ZB GaN containing 2.08% lithium and 4.17% titanium (cation basis), 0 GPa, Ga45Ti2LiN48 quasirandom supercell, single configuration by r2SCAN+rVV10 => mean net Bader charge of Ga 1.65 e, mean net Bader charge of Li 0.87 e, mean net Bader charge of Ti 2.04 e, mean net Bader charge of N -1.65 e
layered hexagonal GaN co-doped with 25 cat% Be and 25 cat% Si, held flat, 0 GPa, Ga24Be12Si12N48 quasirandom supercell, single configuration by r2SCAN+rVV10 => mean net Bader charge of Ga 1.70 e, mean net Bader charge of Be 1.74 e, mean net Bader charge of Si 3.13 e, mean net Bader charge of N -2.07 e
wurtzite GaN co-doped with Mg (16.7% of cation sites) and Ti (16.7% of cation sites), (0001) growth plane, +2% biaxial strain, disorder represented by a single quasi-random Ga32Mg8Ti8N48 supercell by r2SCAN+rVV10 => mean net Bader charge of Ga 1.65 e, mean net Bader charge of Mg 1.70 e, mean net Bader charge of Ti 2.04 e, mean net Bader charge of N -1.72 e
layered hexagonal (held flat) GaN with Be on 4.17% of the cation sites and Ge on 4.17% of the cation sites, stress-free, one quasi-random Ga44Be2Ge2N48 cell by r2SCAN+rVV10 => mean net Bader charge of Ga 1.71 e, mean net Bader charge of Be 1.74 e, mean net Bader charge of Ge 2.11 e, mean net Bader charge of N -1.72 e
rocksalt-structured GaN with 4.17% of its cation sites taken by Mg and 4.17% by Ge, 0 GPa, Ga44Mg2Ge2N48 quasirandom supercell, single configuration by r2SCAN+rVV10 => mean net Bader charge of Ga 1.76 e, mean net Bader charge of Ge 2.13 e, mean net Bader charge of Mg 1.72 e, mean net Bader charge of N -1.77 e